The (11-20) surface of In4AlP3As2 (R3m) (8.3 Å film) was studied in PBE, where its ionisation energy equals 5.19 eV.
ordered ScAl0.5Ga0.5O3 (Cm) was studied in PBEsol, where its calculated energy gap equals 3.83 eV.
A sheet of BN (P-6m2) (5 layers) was studied in r2SCAN, where its hole conductivity effective mass (directional harmonic mean) equals 2.578 m0.
the (11-20) layered LiCoO2 surface (8.5 Å slab) was studied in PBE, where its surface energy per unit area equals 2.07 J/m^2.
the (100) Ta4WC5 surface (I4/m) (14.1 Å slab) was studied in PBE, where its work function Φ equals 3.86 eV.
N substituting for C in 2H-SiC (P63mc) (1 in 18) was studied in PET-OMat-S+D3(BJ) (machine-learned potential), where its ΔE_sub equals -1.37 eV.
Within PBEsol, Hg substituting for Ni in NiMn (P4/mmm) (1 in 18) is found to have a DOS near E_F (about ±0.4 eV) of 0.856 states/eV per atom, a net spin magnetic moment per cell of 0.000 Bohr magnetons and a max. atomic spin moment m_s of 3.105 Bohr magnetons.
A neutral germanium vacancy (V_{Ge}) (next to 1 S and 2 Se) in ordered Sn0.25Ge0.75S0.25Se0.75 (Pm) (32-atom supercell, elemental reference states) was studied in PET-OMat-S (machine-learned potential) (remark: doubtful: it includes the strain energy of another functional's geometry), where its E_f equals 1.04 eV.
The (010) surface of TiW2 (Cmmm) (20.2 Å film) was studied in PBEsol, where its DOS near E_F (about ±0.2 eV) equals 1.026 states/eV per atom.
the (11-20) ZrNbN2 surface (P-6m2) (6.1 Å slab) was studied in MACE-MPA-0 (machine-learned potential), where its surface energy per unit area equals 2.07 J/m^2.
Within PBEsol, a sulfur-for-nitrogen substitution (S_{N}) (site 3 of 4) in ordered W0.5Mo0.5N (P3m1) (substituted fraction x = 1/16) is found to have a DOS near E_F (about ±0.4 eV) of 0.410 states/eV per atom.
Within PBE, Ti2GeSi3 (C2) is found to have a V/N of 14.7 A^3/atom.
the (110) RbNaHI surface (P4mm) (12.3 Å slab) was studied in rSCAN, where its EA equals 1.37 eV.
The (11-20) surface of Si3GeSn2 (P3m1) (6.3 Å film, hydrogen-capped) was studied in PBE, where its γ (relative to bulk and molecular H2) equals 0.207 J/m^2.
A neutral germanium-on-gallium antisite defect (Ge_{Ga}) (4-fold site) in α-Ga4GeO8 (26-atom supercell, elemental reference states) was studied in MACE-MPA-0 (machine-learned potential), where its E_f equals 0.97 eV.
Within PBEsol, Zr3Cd (Pm-3m) is found to have an a of 4.384 Å, a ρ of 7.608 g/cc, a ⟨d_NN⟩ of 3.100 Å and a shortest interatomic distance of 3.100 Å.
the (001) VF2 surface (P42/mnm) (4.9 Å slab) was studied in PBE+U, where its magnetization M equals 1.00 Bohr magnetons per atom.
CdHg4ZnSe3Te3 (Cm) was studied in Stillinger-Weber (force field), where its V/N equals 29.8 A^3/atom.
Within LDA+U, a 2D slab of CdCl2-type NiCl2 (R-3m) (3-layer-thick film) is found to have an ionisation energy of 7.71 eV.
Within PBEsol, a chlorine-for-oxygen substitution (Cl_{O}) (site 2 of 3) in ScInAl2O6 (P-3m1) (substituted fraction x = 1/24) is found to have a calculated maximum gap around the Fermi energy of 2.535 eV and a calculated electronic gap between occupied and empty levels of 0.000 eV.
Within PBEsol, a germanium-for-silicon substitution (Ge_{Si}) (site 4 of 8) in ordered W0.5Mo0.5Si2 (P2) (substituted fraction x = 1/24) (remark: doubtful: it includes the strain energy of another functional's geometry) is found to have a ΔE_sub of 0.76 eV.
Within PBEsol, a neutral indium-on-aluminum antisite defect (In_{Al}) in ordered In0.75Al0.25N (P3m1) (32-atom supercell, elemental reference states) is found to have an E_f of 2.15 eV.
the (100) TiAl2 surface (Cmmm) (7.8 Å slab) was studied in PBEsol, where its work function Φ equals 4.28 eV.
In3AlGa2N6 (Cm) was studied in r2SCAN, where its hole conductivity effective mass (directional harmonic mean) equals 0.358 m0.
A germanium-for-silicon substitution (Ge_{Si}) (site 2 of 2) in ordered Co2Hf0.5Zr0.5Si2 (P4/mmm) (dopant: Ge, 25%) was studied in PBEsol, where its DOS near E_F (about ±0.4 eV) equals 0.597 states/eV per atom.
Within LAK, ordered VTa0.5Nb0.5O4 (Imm2) is found to have a max. atomic spin moment m_s of 1.779 Bohr magnetons.
SnSO (Pna21) was studied in PBEsol (remark: doubtful: it includes the strain energy of another functional's geometry), where its formation energy from the elements equals -0.83 eV/atom.
Within r2SCAN, an aluminum-for-magnesium substitution (Al_{Mg}) in SrMg2Sb2 (P-3m1) (substituted fraction x = 1/12) is found to have an a of 4.730 Å, a lattice parameter c of 7.810 Å, a mean dopant-site bond length (CN = 4) of 2.793 Å and a per-atom volume change ΔV/V_0 of -0.506 %.
Within PBEsol, Cu3In2AlO6 (C2/m) is found to have a Debye temperature derived from elastic moduli of 403.3 K.
Within r2SCAN+SOC, the (11-20) PTaC2 surface (R3m) (9.1 Å slab) is found to have a calculated energy gap of 0.00 eV.
A neutral Si vacancy (site 1 of 2) in 6R-CaSi2 (R-3m) (24-atom cell) was studied in r2SCAN, where its DOS near E_F (about ±0.4 eV) equals 0.194 states/eV per atom.
A neutral germanium vacancy (V_{Ge}) (site 1 of 5) in ordered Si0.5Ge0.5 (Cm) (supercell of 30 atoms, under germanium-rich conditions) was studied in MACE-MPA-0 (machine-learned potential), where its E_f equals 2.13 eV.